Simulation summary

crystal & space group & case & method & remark & result \\
\hline
Sr-Ir-Ga compound SrIrGa$_{3}$ & Cmcm, orthorhombic & (110) face & the study of adsorption in HSE06+D4 (starting from r2SCAN's structures) & - & adsorption energy of H by HSE06+D4 -0.42 eV; adsorption energy of S by HSE06+D4 -1.93 eV; adsorption energy of H less that of S by HSE06+D4 1.51 eV \\
Fe$_{5}$Si (iron silicide) & P-3m1, trigonal & element: Fe & r2SCAN, calibrated & - & isomer shift of ⁵⁷Fe 0.11 mm/s \\
Sr$_{3}$Ga$_{2}$O$_{6}$ (strontium gallium oxide) & I4/mmm, tetragonal & - & HSE06 hybrid DFT & - & theoretical band gap 2.9 eV \\
Eu-Y compound Eu$_{2}$Y & I4/mmm, tetragonal & (107) face & r2SCAN+rVV10 & - & work function 2.9 eV \\
Bi$_{6}$TeO$_{12}$ & R-3, rhombohedral & - & G0W0 with spin-orbit coupling & - & theoretical band gap 3.7 eV \\
La2Zn17 & R-3m & - & RPBE & +1.95 eV on another face & adsorption energy of H less that of S by RPBE 1.56 eV \\
(010)-oriented MgIn$_{2}$GeN$_{4}$ surface & Pmn2$_{1}$, orthorhombic & against: InP & r2SCAN+rVV10 & about 0.3 eV less on a face of like energy & semilocal ionisation energy 5.59 eV; semilocal electron affinity 4.24 eV \\
Pt$_{3}$Si (platinum silicide) & Pnma, orthorhombic & (031) face & r2SCAN meta-GGA & - & work function 5.3 eV \\
NiMnSc$_{2}$O$_{6}$ (nickel manganese scandium oxide) & P2$_{1}$/c, monoclinic & - & r2SCAN+U+rVV10 & the magnetic order is undecided & magnetic moment 0.5 μB/atom \\
NdCo9Si4 & I4/mcm & - & r2SCAN meta-GGA & - & root-mean-square Fermi velocity 2.66 10⁵ m/s; plasma frequency along a 2.24 eV; plasma frequency along b 2.24 eV; plasma frequency along c 2.39 eV \\
NiRhGe2 & Pmc21 & - & r2SCAN meta-GGA & - & bulk modulus 162 GPa \\
Mg$_{2}$MnF$_{6}$ (magnesium manganese fluoride) & P-31m, trigonal & - & r2SCAN+U & the magnetic order is undecided & largest atomic moment 4.32 μB; magnetisation 0.00 T; lead of parallel spins over the best other order 0.0 meV per magnetic atom \\
HfTa$_{5}$C$_{5}$ (hafnium tantalum carbide) & C2/m, monoclinic & Ag at infinite dilution & r2SCAN meta-GGA & - & heat of solution of Ag 2.94 eV; heat of solution of Ag at saturation 2.94 eV; change of volume by one atom of Ag 3.7 Å³ \\
Zr-Fe compound ZrFe$_{3}$ & P-4m2, tetragonal & - & r2SCAN meta-GGA & - & volume 14 Å³/atom \\
pyrite-type CdSe2 & Pa-3 & - & r2SCAN meta-GGA & - & electronic permittivity by r2SCAN 8.88 \\
La$_{5}$Si$_{4}$ (lanthanum silicide) & P4$_{1}$2$_{1}$2, tetragonal & (103) face & r2SCAN meta-GGA & - & work function 2.8 eV \\
RbSb$_{2}$Se$_{4}$ & P-1, triclinic & - & r2SCAN+rVV10 & - & volume 30 Å³/atom \\
(0001)-oriented PbAs$_{2}$O$_{6}$ surface & P-31m, trigonal & - & band alignment in G0W0 (on r2SCAN's bands) & - & ionisation energy by G0W0 6.48 eV; electron affinity by G0W0 at the most stable face 1.81 eV \\
Ru$_{11}$IrO$_{48}$ (ruthenium iridium oxide) & C2, monoclinic & - & r2SCAN+rVV10 & - & volume 14 Å³/atom \\
arsenic monoselenide (As$_{4}$Se$_{4}$) & P2$_{1}$/c, monoclinic & - & CCSD(T) on pairs of molecules (with Hartree-Fock, MP2 and D4 for the rest) & - & lattice energy by CCSD(T) 152.8 kJ/mol \\
Pd$_{8}$Ge (palladium germanide) & I4/mmm, tetragonal & - & r2SCAN meta-GGA & - & formation energy -0.2 eV/atom \\
Cu2ZnSiTe2S2 & Fmm2 & - & r2SCAN meta-GGA & - & density 5.09 g/cm³; energy above competing phases 81 meV/atom; cohesive energy 3.43 eV/atom \\
Ca3Co2O6 & R-3c & - & r2SCAN meta-GGA & - & density 4.54 g/cm³; energy above competing phases 37 meV/atom; cohesive energy 5.35 eV/atom \\
Zn18TaW17N36 & P-6m2 & (10-11) surface & r2SCAN meta-GGA & - & surface energy 2.3 J/m2 \\